r2SCAN+rVV10 gives PaCl5 (C2/c) (remark: without LO-TO splitting) a maximum zone-center phonon frequency (no LO-TO splitting) of 357 1/cm. r2SCAN+rVV10 gives CuPdF4 (P21/c) (remark: without LO-TO splitting) a maximum zone-center phonon frequency (no LO-TO splitting) of 564 1/cm. r2SCAN predicts that BiCuO3 (bismuth copper oxide) (Pnma, no. 62) (remark: without LO-TO splitting) has a maximum zone-center phonon frequency (no LO-TO splitting) of 687 1/cm. r2SCAN predicts that zinc hexafluorostannate (R-3, no. 148) (remark: without LO-TO splitting) has a maximum zone-center phonon frequency (no LO-TO splitting) of 617 1/cm.